DFT results

| formula | space group | case | functional | remark | result |
|---|---|---|---|---|---|
| bare Pt(111) slab | - | Cl atom (bonded to 3 Pt of the surface; one of 2 alike) of the adsorbed product of the step MoO2Cl* → MoO2* + Cl* (earlier: MoO2Cl2 dissociates at its bond to Cl), surface coverage 0.94 nm⁻² | r2SCAN+rVV10 | the program warned about the relaxation's electronic state; the product may have lower forms | minimum adsorbate–substrate bond length d(Cl–Pt) 2.45 Å; longest Cl–Pt(surf) bond length 2.49 Å; height above the topmost non-hydrogen atom of the adsorbate-free surface 1.8 Å |
| InGaZnO4 in the amorphous state | - | O atom (bonded to 2 In and 1 Ga at 1.85 to 2.14 Å) (the higher in coupling of 2 such), quenched, defect-free, sample ID 4 | HSE06 on r2SCAN geometries | such values missed their lab check; a learned potential made the glass | nuclear quadrupole coupling constant C_Q of ¹⁷O 5.67 MHz |
| gas-phase reaction MoCl4(PMe3)2 + NH3 → MoCl3(NH2)(PMe3)2 + HCl | - | - | ωB97M-V//PBE0-D3(BJ) | not checked against measurements; a lower saddle may have been missed; the barrier from the reactants' complex may be much higher | one-step enthalpic barrier at 298 K, measured from the isolated reactants 55.8 kJ/mol; one-step Gibbs free energy barrier at 298 K and 1 bar relative to the separated reactants 107 kJ/mol; one-step Gibbs free energy barrier at 500 K and 1 bar relative to the separated reactants 142 kJ/mol; one-step Gibbs free energy barrier at 700 K and 1 bar relative to the separated reactants 177 kJ/mol |
| alpha-Ge | - | W on a lattice site (W_Ge), 1×10^20 uncharged defects per cm³, each with 2 unpaired electrons | PBEsol (partly with r2SCAN force constants) + T-matrix and Boltzmann transport | the same calculation in r2SCAN missed its lab check; leaves out scattering by the defect's spin or reorientation; from a small supercell, whose images affect the defect strongly; the host's gap nearly or wholly closes in this functional | κ_lat at 300 K with the defects modeled as pure mass disorder 35.3 W m-1 K-1; lattice thermal conductivity κL at 300 K including only the force-constant perturbation of the defect 33.1 W m-1 K-1 |
| first intermediate in the aqueous cleavage of the Si-O bond of SiF3-OSi(OH)3 (a cluster model of SiO2) by HO2⁻ (keeping its O-O bond) | - | 3 further explicit waters, etchant at 1 mol/L, associative path; at this point: adduct | ωB97M-V/SMD//B3LYP-D4 | - | Si-O Wiberg bond order (bond to the leaving group) 0.75; IAO charge on the central Si atom 2.03 e; IAO charge q(O) of the leaving atom -1.03 e |
| mono-F-terminated Si(100)-(2×1) (one F bonded to each dimer atom) | - | etch step (*Si)2(*SiF)GeF + F(g) → (*Si)2GeF2 + *SiF• (F• breaking the Ge-Si dimer bond, from the Ge side; Ge in place of the reacting Si atom), 1.18 nm² surface cell | r2SCAN+rVV10 | this method missed its lab check on barriers; no saddle was found; semilocal DFT tends to lower or remove radicals' barriers | Ea from the initial state of the path 0.00 eV |
| Cu | No. 225 | B_i-C_i defect pair, 108-atom host supercell | PBEsol on rescaled r2SCAN geometries | not checked against measurements; the lone B has another site of nearly the same energy | E_bind for the most energetically favourable geometry found (positive if bound) 0.298 eV |
| atomic Cl adsorbed on Al-terminated θ-CuAl2(001) precovered with 3.4 CH3CH(CH2)CH3 per nm² | - | surface cell area 1.46 nm² | rev-vdW-DF2 | this method missed its lab check on clean surfaces; the surface itself rearranges | Ead (negative = bound) -3.89 eV; change in adsorption energy relative to the clean surface (positive = weaker binding) 0.01 eV |
| aqueous cleavage of the Si-O bond of Si(OH)2-O in the ring Si(OH)2O(SiH2O)4 (a cluster model of SiO2) by water | - | in neat water with 3 additional explicit waters, associative route | ωB97M-V/C-PCM//B3LYP-D4 | this method missed its lab check | largest free energy barrier at 25 °C measured from the reactants or any preceding minimum 90.3 kJ/mol; decadic logarithm of the Eyring–Polanyi rate per bond in s⁻¹ at 25 °C in neat water -3.0 |
| gas-phase dissociative electron attachment e⁻ + Zr(CH2Ph)Cl3 → Zr(CH2Ph)Cl2 + Cl⁻ | - | - | PBE0-D3(BJ)//ωB97X-D3(BJ) | not checked against measurements | thermodynamic threshold (T = 0 K) 1.17 eV |
| amorphous HfO2 and amorphous SiO2 between TiN(001) electrodes with 1.7 more O per nm² | - | N atom (bonded to 5 Ti at 2.07 to 2.19 Å and 1 La at 2.85 Å; bonded to the added La; in the electrode's outer plane against the amorphous HfO2) at La on Hf's site (2.9 Å into the amorphous HfO2 from the electrode's outer plane) in a stack | LAK ΔSCF on r2SCAN geometries | atoms' shifts narrowly missed their lab check; one small model of the interface; includes a wider rearrangement of the stack | N 1s XPS peak position in binding energy (EF = 0, calibrated to one measured peak) 396.70 eV; N 1s core-level shift relative to the mean binding energy inside the defect-free electrode -0.41 eV |
| Se + Br system (two neutral atoms in free space) | - | lowest potential curve found, separated-atom asymptote set to zero | scalar-relativistic LDA | not checked against measurements | pair potential V(r) at r = 0.7 Å 592.2 eV; pair potential V(r) at r = 0.8 Å 349.1 eV; pair potential V(r) at r = 0.9 Å 217.8 eV; pair potential V(r) at r = 1 Å 140.9 eV; pair potential V(r) at r = 1.1 Å 92.14 eV; pair potential V(r) at r = 1.2 Å 59.82 eV |
| Mo(110) slab with a p(2×1) array of O adatoms in threefold-coordinated hollows (½ monolayer) | - | N atom (bonded to O, and to 3 Mo of the surface) of intact adsorbed NO, surface coverage 0.89 nm⁻² | r2SCAN on r2SCAN+rVV10 geometries | a bond of the surface opens | net Bader charge of the nitrogen atom in the ground state -0.60 e; QTAIM charge of N in the presence of the core hole, including the hole's charge -0.69 e; adsorbate Bader electron gain in the core-hole state (overstates charge transfer) 0.91 |
| Si vacancy near the heterointerface of Si0.5Ge0.5 coherently grown on Si(001) | - | 3.4 Å into the Si from interface 1, at a site bonded to 4 Si | HSE06 hybrid DFT | one site in one model; the defect moves or rebonds away from this site; this method missed its lab check | -1/-2 trap level above the silicon valence band edge 0.85 eV; thermodynamic transition level (-1/-2), energy below the conduction band minimum of Si 0.28 eV |
| the reaction Ni(acac)2* → Ni(acac)* + acac* on Ni/Si-terminated NiSi(111) precovered with 1.3 acac per nm² | - | 1.54 nm² cell, acac: acetylacetonate | RPBE//rev-vdW-DF2 | the saddle has no imaginary mode on a rigid slab; DFT didn't follow the whole path; the reactant is unbound in this method, so this means little | activation energy (Ea) relative to the adsorbed reactant state 0.08 eV |
| InRhLi2 | No. 216 | DFT-r2SCAN optimised crystal structure | PBEsol + Boltzmann transport with a constant relaxation time | the same calculation in r2SCAN missed its lab check on Hall coefficients for a constant mean free path; the mean Hall coefficient's sign depends on the scattering that is assumed | weak-field ordinary Hall coefficient at 295 K 0.403 ×10⁻¹⁰ m³/C |